Within GGA-PBEsol, CoPtNi2Al4 [I4mm] is found to have an elastic constant C33 of 198.0 GPa, an elastic constant C44 of 119.2 GPa, a Poisson's ratio (Hill average) of 0.357, a longitudinal speed of sound in a polycrystal of 5.680 km/s, a transverse speed of sound in a polycrystal of 2.678 km/s and an elastic Debye temperature of 388.6 K.

Ta2Nb2MoP5 [P-6m2] (P-6m2 order with 13% unlike pairs) was studied in AM05, where its density of states within about 0.4 eV of the Fermi level equals 0.309 states/eV per atom.

Within OFR2, Pt2Si3 [P63/mmc] is found to have a density of states within about 0.2 eV of the Fermi level of 0.285 states/eV per atom.

C10H8Br2F2N2Pd [P-1] (under 0.5 GPa pressure) was studied in r2SCAN+rVV10, where its mean electron effective mass equals 1.89 electron masses.

Within r²SCAN, a sheet of Re2S2SeTe (remark: doubtful) is found to have a work function of 4.76 eV.

V2Ti3Si4 [P21/c] was studied in GGA-PBEsol, where its density of states within about 0.4 eV of the Fermi level equals 0.520 states/eV per atom.

IrInF6 [R-3m] was studied in GGA-PBEsol (remark: doubtful), where its hole mass (harmonic mean over directions) equals 9.120 m_e.

Within r2SCAN+D3(BJ), C8H6Se2 [P21/c] (under 2 GPa pressure) (remark: doubtful: two programs disagree under rVV10) is found to have a mean electron effective mass of 1.85 electron masses.

Within PET-MAD-S 1.6 (machine-learned potential), Cs2MgSnS4 [I-42m] is found to have a bulk modulus of 25 GPa.

Within GGA-PBEsol, C13H11Br2N2Sb [Cm] ((001) in-plane biaxial strain of +1%) (remark: doubtful: the cell may not be fully relaxed) is found to have a hole mass (harmonic mean over directions) of 8.436 m_e.

MgAgScSe3 [Cm] (lattice fixed to that of MgAgGaSe3) was studied in r²SCAN, where its mean electron effective mass equals 1.65 electron masses.

Within AM05, Ag3Sn5 [Pmmm] is found to have a formation energy of 0.06 eV per atom.